DFT results

Y₂O₃ (yttrium(III) oxide) (R3̄c), (0001) surface plane, 12.7 Å thick film; PBEsol; electron affinity 1.11 eV [measured: Y2O3 (Ia-3): electron affinity = 1.84 eV]
In3Al2GaS3Se3 (Cm); PBE+D3(BJ); formation energy per atom -0.61 eV/atom
TiTaCN (R3m), (112̄0) surface plane, 6.1 Å thick film; PBE; D(E) averaged from about 0.2 eV below to about 0.2 eV above EF 0.413 states/eV per atom
Cs₂Ge₂Br₃I₃ (Cm), V_Br⁰ center (next to 1 Ge), 30-atom simulation cell; PBEsol (remark: doubtful); total spin magnetic moment of the cell 0.317 μ_B; largest atomic spin magnetic moment 0.027 μ_B